Calculated properties

Crystal, Space group, Case, Functional, Remark, Result
amorphous In-Ga-Zn oxide (In:Ga:Zn = 1:3:6), -, "O atom (bonded to 1 Ga and 2 Zn; 2.87 Å from the defect) at an O vacancy holding one H (charge -1; as H on metal; the missing O was bonded to 1 In and 2 Zn; nearest metals Zn at 1.8 Å, In at 2.1 Å, Zn at 2.8 Å, Zn at 2.8 Å and Zn at 3.0 Å)", HSE06 on r2SCAN geometries, "such values missed their lab check; a learned potential made the glass; it may ionize in a larger cell; metals trap two of the electrons, and in HSE06 such forms are almost never as stable as charge +1", quadrupole coupling C_Q of ¹⁷O 5.62 MHz
the gas-phase ligand exchange TiCl4 + SiH2I2 → TiCl3I + SiH2ClI, -, -, PBE0-D3(BJ)//ωB97X-D3(BJ), not checked against measurements, reaction enthalpy at 298 K -1.6 kJ/mol
In2O3 (amorphous), -, "In atom (bonded to 5 O at 2.06 to 2.20 Å), non-defective cell, melt-quench realization 4", LAK on r2SCAN geometries, "such values missed their lab check, which had only other elements; a learned potential made the glass", quadrupole coupling C_Q of ¹¹⁵In -68 MHz
amorphous SiO2 with 4.1 Si-CH3 groups/nm², -, "surface Si atom (bonded to 2 O and C, and to O of the adsorbate; 1.8 Å below the adsorbate-free surface's top heavy atom) beside reacted atomic O (turned into CH3O (with CH3 from the slab, on Si)), adsorbate coverage of 0.69 per nm²", PBEsol ΔSCF on r2SCAN+rVV10 geometries, "its lab check passed, but had no case like this; one small patch, and a learned potential made the glass; other products may be lower", "core-level Si 2p3/2 binding energy (from the vacuum level of the adsorbate-free surface, calibrated to one measured line) 106.92 eV; core-level Si 2p3/2 binding-energy shift (relative to the substrate's own line) -0.91 eV"
amorphous Al2O3 with 7.2 OH/nm², -, "reaction nPrCOOH → C4H7O2* + H* (by O-H scission; nPrCOOH = butanoic acid), 1.11 nm² periodic slab, gas held at 10 Pa", transition-state theory on HSE06-D3(BJ)//r2SCAN+rVV10, r2SCAN+rVV10 missed its lab check on sticking probabilities; one patch of a glass that a learned potential made; the slab has a lower form; with estimated vibrations, log10 of the rate constant of the reaction from the adsorbed state in s⁻¹ (250 °C) 9.8
Si44O66 model of amorphous SiOₓ with x = 1.5, -, "reaction Si-Si + HF → Si-F + H-Si of one molecule with one Si-Si bond, one typical site, d(Si–Si) = 2.32 Å, attacked Si bound to 3 O + 1 Si, leaving Si to 2 O + 2 Si, ∠(attacked–leaving–neighbor) = 97°, 109°, 130°", r2SCAN+rVV10, "barely checked against measurements; the glass is a bond-switching model; other bonds change too; probably about 0.2 eV too low, to judge by coupled cluster on molecules; the highest of 2 saddles; leaves out any barrier to the bond's final parting; a higher saddle may lie on the way", transition-state energy (relative to the free gas and the empty glass) 1.22 eV; activation barrier (from the molecule's lowest state beside the bond) 1.35 eV
W(110) with no preadsorbed species, -, "band of the up-and-down vibration of H bonded to three W (mixed with the in-plane vibration of H bonded to three W; one mode per cell) at the reacting site before the step Cl* + H* → HCl (earlier: HCl dissociates at a bond to H), cell area 1.1 nm²", r2SCAN+rVV10, not checked against measurements, "infrared intensity (per cell, field normal to the surface) 0.0 km/mol"
H-covered Si0.5Ge0.5(100)-(2×1) in which both atoms of every dimer carry one H each, -, "tricarbonyl(trimethylenemethane)ruthenium adsorbed, 1.22 nm² supercell", HSE06-D3(BJ)//r2SCAN+rVV10, not checked against measurements; one random arrangement of the alloy, molecular adsorption energy (negative if bound) -0.54 eV
bare (111)-oriented iridium surface, -, "intact adsorbed HBr, adsorbate coverage of 0.98 per nm²", r2SCAN on r2SCAN+rVV10 geometries, "at best metastable, as a reacted form is lower", work function with the adsorbate 4.91 eV
hydroxylated (001)-oriented monoclinic HfO2 surface with 7.6 × 10¹⁴ bridging OH/cm², -, "band of the Si-O stretch of O bonded to two Hf and Si (mixed with the skeletal bend at Si bonded to three C and O; one mode per cell) at the reacting site after the step O-H* + SiMe3(NMe2) → O-SiMe3* + HNMe2, cell area 1.1 nm²", rev-vdW-DF2, not checked against measurements; the product may have lower forms, "infrared intensity (per cell, field normal to the surface) 180 km/mol"
bare (0001)-oriented ruthenium surface, -, "B atom (in BCl2; bonded to 2 Cl, and to 3 Ru of the surface) of reacted BCl3 (split into BCl2 (on Ru) and Cl (on Ru)), adsorbate coverage of 0.99 per nm²", RPBE ΔSCF on r2SCAN+rVV10 geometries, "its lab check passed, but had no case like this; other products may be lower", "core-level B 1s binding energy (from the Fermi level, calibrated to one measured line) 190.36 eV"
"oxygen vacancy in amorphous mixed In–Zn oxide, metal ratio In:Zn = 1:2", -, "number of atoms: 156, sample index: 1", r2SCAN, a learned potential made the glass; not checked against measurements, long-range migration barrier from the deepest site (charge +2) 1.49 eV
3-atom Au cluster on bare W-terminated WC(0001), -, adsorbed without reacting with the surface, r2SCAN+rVV10, this method missed its lab check, energy of the heaped or upright form less the flat-lying form 0.93 eV
PdZrSi, "Pnma, No. 62", "r2SCAN-relaxed structure, b < a < c", HSE06, "its Fermi surface is small, so slight doping could change this greatly", "product ρλ of resistivity and mean free path (constant mean free path, along a) 188 ×10⁻¹⁶ Ω m²; product ρλ of resistivity and mean free path (constant mean free path, along b) 121 ×10⁻¹⁶ Ω m²; product ρλ of resistivity and mean free path (constant mean free path, along c) 227 ×10⁻¹⁶ Ω m²; product ρλ of resistivity and mean free path (constant mean free path, from the conductivity's mean over directions) 167 ×10⁻¹⁶ Ω m²"
P substituting for Cu at the (211) twin boundary in θ-CuAl2, -, 1.36 solute atoms per nm², LAK + Landauer transport, the same calculation in r2SCAN missed its lab check on pure metals' clean boundaries; may include another fault beside the boundary; may not be converged, specific resistance added to the clean boundary's 0.060 fΩ m²; specific resistance 1.01 fΩ m²; mean electron reflection probability 48.5 %; Landauer conductance per area 0.4809 ×10¹⁵ S/m²
Au_6 on TiN(111) whose next N layer is fully replaced by NH, -, adsorbed without reacting with the surface, r2SCAN+rVV10, "this method missed its lab check; a larger cell may hold a lower, longer shape; an idealized termination", energy of the heaped or upright form less the flat-lying form 0.10 eV
electron-attachment-induced fragmentation of vapor-phase RuH2(PF3)3 into RuH(PF3)3⁻ and neutral H, -, -, B2GP-PLYP-D3(BJ)//ωB97X-D3(BJ), not checked against measurements, thermochemical threshold energy at 0 K -0.14 eV
diamond cubic Si, "Fd-3m, No. 227", "arsenic-zinc pair (As(Si)–Zn(Si)), charge 0, spin 1/2, about Cs symmetry, nucleus: Si with 4 Si at 2.36 to 2.37 Å, 3.83 Å from the atom with the most spin, mean of 2 alike", DD-PBE0 on HSE06 geometries, -, net spin on the atom (in its Voronoi cell) 0.029 electrons
the reaction CH3CH(O)CHN(CH2)CH2* → CH3CHCHN(CH2)CH2* + O* on Si-terminated NiSi2(111), -, -, r2SCAN+rVV10//rev-vdW-DF2, the same calculation in rev-vdW-DF2 missed its lab check, activation barrier from the adsorbed reactant 1.07 eV
ZnGaInO4, "P2/m, No. 10", "magnesium-zinc pair (Mg(Zn)–Zn(Ga)), Ga and Zn ordered in rows, charge -1, atom: Mg with 5 O at 1.94 to 2.12 Å, part of the defect", HSE06 ΔSCF on r2SCAN geometries, "such values missed their lab check, which had only other elements; the frozen core may make Mg's shifts 10 to 20% too large", core-level Mg 2p binding-energy shift (relative to Mg on Zn's site at charge 0) -0.57 eV
the gas-phase dissociation SiClBrI2 → SiBrI2 + Cl, -, -, r2SCAN-D4//ωB97X-D3(BJ), not checked against measurements, bond dissociation energy at 0 K 4.21 eV
diamond-cubic Ge, Fd-3m, "Pd on Ge's site, neutral, 1e20 defects/cm³, 300 K, relaxation-time approximation", PBEsol (partly with r2SCAN force constants) + T-matrix and Boltzmann transport, "the same calculation in r2SCAN missed its lab check; the change in the bonds probably reaches beyond the atoms calculated; rough, as its electronic state depends on the k-points; the host's gap nearly or wholly closes in this functional; rough, as an atom is too loosely held to be harmonic; the force constants are rough", phonon frequency (below which 50% of the heat is carried) 2.3 THz; phonon mean free path (below which 50% of the heat is carried) 52 nm
HfN, "Fm-3m, No. 225", "hafnium-site silver (Ag(Hf)), chemical-potential range limited by precipitation of the pure elements or by vacancies forming spontaneously, without other compounds as competing phases", r2SCAN, not checked against measurements, "solution energy (Hf-rich, Ag from bulk Ag) 3.85 eV; solution energy (N-rich, Ag from bulk Ag) 2.96 eV"
"silicon (amorphous, hydrogenated, 10 at.% H, cell formula H12Si108)", -, "reaction Si-Si + H2O → Si-OH + H-Si of one molecule with one Si-Si bond, at one 2.45 Å bond picked for a low transition state, with the attacked Si bonded to 1 H and 3 Si, and the leaving Si to 4 Si at angles of 109°, 119° and 122° to the bond", r2SCAN+rVV10, "barely checked against measurements; a learned potential made the glass; some cells of the glass have a lower form; probably about 0.2 eV too low, to judge by coupled cluster on molecules", transition-state energy (relative to the free gas and the empty glass) 0.61 eV